CoPtCu (100) [No. 107], film 10.6 angstroms in thickness; N12; net magnetization 0.64 μB/atom
Au3Cu2 [R-3m], Ag substituting for Au (next to 9 Au and 3 Cu), 1 in 21; BEEF-vdW; D(E) averaged from about 0.4 eV below to about 0.4 eV above EF 0.306 states/eV per atom
Zr2NbCN2 (001) [No. 139], film 13.7 angstroms in thickness; DFT-LDA; E_vac − EF 2.54 eV
ordered W0.5Mo0.5S2, neutral molybdenum monovacancy in a sheet, 24 atoms/cell; HSEsol; CBM depth below vacuum 5.61 eV
Ba2BiTaO6 [No. 148], tin-on-tantalum substitution, on 1 of 4 sublattice sites; SevenNet-0 (machine-learned potential); substitution energy 5.22 eV
hcp Ru [No. 194], substitutional lithium, on 1 of 36 sublattice sites; DFT-LDA; D(E) averaged from about 0.4 eV below to about 0.4 eV above EF 0.835 states/eV per atom
AgMnSnSe4 [No. 74], neutral manganese monovacancy, 28 atoms/cell; HISS; total magnetic moment per cell 8.925 μ_B; max. atomic spin moment ms 4.069 μ_B
ordered WS1.5Se0.5 [No. 7], neutral interstitial tungsten, 48 atoms/cell; Hartree-Fock (remark: doubtful); calculated max. energy gap near EF 4.325 eV
Pt5Al (110) [No. 12], film 10.9 angstroms in thickness; r²SCAN; D(E) averaged from about 0.2 eV below to about 0.2 eV above EF 0.904 states/eV per atom
MgZr3N [No. 47], neutral interstitial boron atom, 30 atoms per supercell, pure elements as reference; r²SCAN+SOC (remark: doubtful: it includes the strain energy of another functional's geometry); E_form -0.65 eV
Ba4PbSeI2 [No. 10], sulfur-on-iodine substitution (site 1 of 2), on 1 of 8 sublattice sites; r²SCAN+rVV10; substitution energy -0.27 eV
WRuO4 [No. 65]; r²SCAN; a 6.765 Å; cell length b 6.859 Å; c 2.826 Å; ρ 8.838 g/cm³; average nearest-neighbour interatomic distance 1.962 Å; min. internuclear distance 1.920 Å
NiAs-type NbS [No. 194]; GGA-PBEsol; D(E) averaged from about 0.4 eV below to about 0.4 eV above EF 0.611 states/eV per atom
TiMoC2 [No. 166], lead-on-molybdenum substitution, on 1 of 7 sublattice sites; WC (remark: doubtful: it includes the strain energy of another functional's geometry); substitution energy 7.30 eV
Ba2SrB2O6 [No. 12]; r²SCAN+D3(BJ) (remark: doubtful: it includes the strain energy of another functional's geometry); formation energy from the elements -3.12 eV per atom
Ba2Ag3In4Ga [No. 115]; optB88-vdW; D(E) averaged from about 0.4 eV below to about 0.4 eV above EF 0.576 states/eV per atom
SrNbNO2 [No. 108]; HSE; average volume per atom 13.3 Å3/atom
ordered Ge0.4Si0.6C [No. 44]; HSE; calculated energy band gap 0.00 eV
CrAs2 (100) [No. 12], film 3.8 angstroms in thickness; rev-vdW-DF2+SOC (remark: doubtful: it includes the strain energy of another functional's geometry); surface energy σ 1.04 J m-2
Fe3Al [I4/mmm], (100) surface, 6.0 Å film; HISS (remark: doubtful: the run may have ended in a false, metastable or unconverged electronic or spin state); D(E) averaged from about 0.2 eV below to about 0.2 eV above EF 0.173 states/eV per atom; electron spin polarization in an energy window around EF 31.83 %
Hf2TaSn2Se10 [No. 12], neutral selenium monovacancy (next to 2 Hf and 1 Sn), 45 atoms/cell; r²SCAN (remark: doubtful: the cells may differ in a second way, such as a distortion that only some of them made, so their differences needn't come from the stated change); D(E) averaged from about 0.4 eV below to about 0.4 eV above EF 0.208 states/eV per atom
Ta4SiSe8 [No. 216]; GGA-PBEsol; calculated energy band gap 0.00 eV
TiTaCo2Al4 [P4mm], Zr substituting for Ta, 1 in 4; vdW-DF3-opt1; D(E) averaged from about 0.4 eV below to about 0.4 eV above EF 0.745 states/eV per atom
Sc4SbS3 [No. 194]; GGA-PBEsol; D(E) averaged from about 0.4 eV below to about 0.4 eV above EF 0.492 states/eV per atom